Simulation summary

Q: What does r2SCAN give for tetragonal Rb₃W₂N₅ [I4₁]?
A: The E_form is -0.62 eV per atom.

Task: estimate the r2SCAN+U result for triclinic Sc₂V₃O₈ [P1̄].
Answer: shear elastic modulus 76 GPa and Young's modulus 202 GPa